DFT results

According to r2SCAN meta-GGA, CdSnCuO3 (Pmm2) has a density of states within about 0.4 eV of the Fermi level of 0.188 states/eV per atom.

At the DFT (PBE) level, AlGaO3 (#148) (-1.6% biaxial strain in the (0001) plane) (remark: without LO-TO splitting) shows a top optical phonon of 707 cm⁻¹.